4H-SiC, C<sub>Si</sub>–Ti<sub>Si</sub> complex, 4H polytype, charge -1, spin 1/2, on the quasi-cubic site of Si and the quasi-cubic site of Si, about C1 symmetry, nucleus: Si with 4 C at 1.83 to 1.90 Å, 3.03 Å from the atom with the most spin; DFT-HSE06; ∫(ρ↑ − ρ↓) dV over the atom's Voronoi cell: 0.010 electrons; site-projected net spin of s character (PAW sphere): 0.004 electrons; site-projected net spin of p character (PAW sphere): 0.001 electrons; integrated d spin density inside the atomic PAW sphere: 0.003 electrons
amorphous indium zinc oxide with an atomic In:Zn ratio of 1:2, In atom (neighbours O at 2.11, 2.11, 2.14, 2.15 and 2.28 Å; nearest metal Zn at 3.05 Å; 2.43 Å from the defect) at an O vacancy (charge +2; the missing O was bonded to 2 In and 2 Zn; nearest metals In at 2.4 Å, In at 2.4 Å, Zn at 2.5 Å, Zn at 2.5 Å and Zn at 2.8 Å); DFT-r2SCAN (remark: such values missed their lab check, which had only other elements; a learned potential made the glass; includes a lasting rearrangement of the glass); ¹¹⁵In quadrupolar coupling constant C_Q: 309 MHz; quadrupolar asymmetry parameter η<sub>Q</sub>: 0.10
H<sub>3</sub>O⁺-assisted cleavage of the Zr–N bond in ZrF<sub>3</sub>-NH<sub>2</sub> (a model cluster for the oxidized zirconium nitride surface) by HF in water, 3 further explicit waters, etchant at 1 mol/L, its parts already together, a path on which the metal first binds the new group; LC-ωPBE-D3(BJ)/SMD//B3LYP-D4 (remark: this method missed its lab check; the metal has fewer neighbors than in many solids, so may react far more easily than its film; the metal may hold too few waters; ωB97M-V's barriers on metals are below measured ones); Gibbs free energy barrier at 25 °C (largest rise from the reactants or any preceding minimum): 56.5 kJ mol⁻¹; log10 of the per-bond transition state theory rate in s⁻¹ at 25 °C with 1 M preformed etchant complex: 2.9
Si2N2O [Cmc21], N on O's site next to O on N's site, in its lowest form at each charge; DFT-HSE06 (remark: not checked against measurements); lowest eigenvalue of the elastic dipole tensor in charge state 0 (positive for lattice expansion): -3.1 eV; middle principal value of the elastic dipole tensor P<sub>ij</sub> at q = 0 (positive = expands the crystal): -2.4 eV; maximum eigenvalue of the elastic dipole tensor P<sub>ij</sub> for q = 0 (positive = expansive): 5.9 eV
the gas-phase silylation VOCl3 + SiH2Cl2 → VO(SiHCl2)Cl2 + HCl; ωB97X-D3(BJ) (remark: a species has a lower, rearranged form); ΔS<sub>r</sub>(T = 298 K, P = 1 bar): -2.4 J/(mol K); vibrational zero-point term in Δ<sub>r</sub>H: -6.8 kJ mol⁻¹
Me-amd loss from adsorbed Al(Me-amd)Cl2 on Al-terminated NiAl(100), giving adsorbed AlCl2 and adsorbed Me-amd, Me-amd: N,N'-dimethylacetamidinate; RPBE//rev-vdW-DF2 (remark: this method puts whole depositions too far uphill); reaction energy E<sub>rxn</sub>, non-interacting separate adsorbates: 0.10 eV
Ge4Se3S [P-1], Te on S's site, an ordered alloy; DD-RSH-CAM; nearest-neighbor Te-Ge distance (charge state 0): 2.72 Å; magnitude of the Te displacement from its lattice site for defect charge 0: 0.17 Å
IrSi [Pnma, No. 62], Cd<sub>i</sub> diffusion, axes b < a < c; DFT-r2SCAN; Q<sub>B</sub>(Cd, TS) from Bader charge analysis: 0.07 e; magnetic moment of Cd at the transition state: 0 μ_B; saddle-point relaxation volume: 26.0 Å³; d<sub>min</sub>(Cd-Si) at the TS: 2.36 Å; d<sub>min</sub>(Cd-Ir) at the TS: 2.59 Å
HfSiO4 [I41/amd], Al on Si's site next to a vacancy of O, charge +1, Cs symmetry; HSE06 at r2SCAN's lattice; mean Al–O distance (defect Al to 3 O neighbours): 1.709 Å
pristine GaAs(001) c(4×4)β, reaction Sb(CH3)3(g) → Sb(CH3)2* + CH3* (dissociative adsorption) at the two atoms of one dimer (bare As and bare As), the dimer is the middle one of its block, 1.28 nm² cell; RPBE//r2SCAN+rVV10 (remark: r2SCAN+rVV10 missed its lab check on barriers; one fragment hasn't reached its own site; other bonds change too); activation energy for the back reaction: 1.12 eV
reaction Si(OH)<sub>3</sub>-OSiH<sub>3</sub> + HF + H<sub>3</sub>PO<sub>4</sub> (aq, Si-O cleavage, SiO<sub>2</sub> cluster model), 3 further explicit waters, etchant at 1 mol/L, its parts already together, associative path; ωB97M-V/SMD//B3LYP-D4 (remark: this method missed its lab check); Gibbs free energy of the second intermediate (adduct) relative to the separated reactants at 25 °C: 28.4 kJ mol⁻¹
an As dangling bond (backed by one As, one Ga and one In) near the interface of Al2O3 on As-terminated In0.5Ga0.5As(001), 1.4 Å into the In0.5Ga0.5As from interface 2, the lower As-terminated (001) face of In0.5Ga0.5As against Al2O3, total charge 0, reaction: As-H + H2O → As-OH + H2; HISS (remark: one path at one site in one model; an end point may not be fully relaxed; may include a change elsewhere in the stack; the path dips below its start; not checked against measurements); E(initial) w.r.t. isolated passivated site (q = 0) + gas-phase H<sub>2</sub>O: -0.59 eV
α-quartz SiO<sub>2</sub>(10-10) with 7.6 vicinal ≡Si-OH per nm², In atom (bonded to 3 C, and to O of the surface) of intact adsorbed InMe3, coverage 0.76 per nm²; PBEsol ΔSCF on r2SCAN+rVV10 geometries (remark: not checked against measurements); ΔCEBE(In 3d5/2) relative to In bonded to 3 C in gas-phase InMe3: -0.98 eV
Si<sub>2</sub>Cl<sub>6</sub> on the Si-terminated (112) surface of tetragonal MoSi<sub>2</sub> bearing 1.8 C<sub>6</sub>H<sub>6</sub> species per nm², 1.65 nm² cell; optB88-vdW//rev-vdW-DF2 (remark: the same calculation in rev-vdW-DF2 missed its lab check on clean surfaces; the clean surface's cell may differ in width); shift in adsorption energy vs. the clean surface (positive if weaker): -0.24 eV
alpha-Ga<sub>2</sub>O<sub>3</sub> [R-3c, No. 167], Mg<sub>Ga</sub> center, charge +1, no free-carrier scattering, 1e20 defects/cm³; PBEsol (partly with r2SCAN force constants) + T-matrix and Boltzmann transport (remark: the same calculation in r2SCAN missed its lab check on dopants that give free carriers); mode-averaged phonon scattering rate at 1.5 THz due solely to defect-induced mass disorder: 0.11 ns⁻¹; mode-averaged phonon scattering rate at 2 THz due solely to defect-induced mass disorder: 0.36 ns⁻¹; mode-averaged phonon scattering rate at 3 THz due solely to defect-induced mass disorder: 2.0 ns⁻¹; mode-averaged phonon scattering rate at 4 THz due solely to defect-induced mass disorder: 10 ns⁻¹; mode-averaged phonon scattering rate at 6 THz due solely to defect-induced mass disorder: 36 ns⁻¹; mode-averaged phonon scattering rate at 8 THz due solely to defect-induced mass disorder: 42 ns⁻¹
amorphous gallium zinc oxide with an atomic Ga:Zn ratio of 2:1, O atom (bonded to 2 Ga and 2 Zn; 2.74 Å from the defect) at an O vacancy holding one H (charge +1; as H on metal; the missing O was bonded to 2 Ga and 1 Zn; nearest metals Ga at 1.7 Å, Zn at 2.0 Å, Ga at 2.5 Å, Zn at 2.9 Å and Ga at 3.1 Å); DFT-r2SCAN (remark: not checked against measurements; a learned potential made the glass; includes a lasting rearrangement of the glass; without the cell's charged background, about 0.2 eV higher per unit of positive charge; with the core hole its sign may differ); O 1s binding energy shift without final-state effects, relative to the O average in the defect-free film: -0.01 eV; defect-induced initial-state shift in the O 1s binding energy of the same atom: 0.01 eV